rutile SnO$_{2}$, Bi on the Sn site (BiSn), charge -1, atom: Sn with 6 O at 2.01 to 2.09 Å, 3.3 Å from the defect by r2SCAN → QTAIM atomic charge of Sn in the ground state 2.58 e, change in Sn Bader charge relative to the perfect crystal 0.00 e